Simulation summary

ZrAsH (P6₃/mmc, hexagonal)
functional: DFT-PBE
crystallographic density Dx: 6.58 g cm⁻³
energy of cohesion: 4.63 eV per atom
D(EF): 0.01 per eV per atom

CaNpF6 (P21/m)
functional: DFT (r2SCAN)
crystallographic density Dx: 6.41 g cm⁻³
E_hull (compound itself excluded from the hull): -26 meV per atom
energy of cohesion: 5.58 eV per atom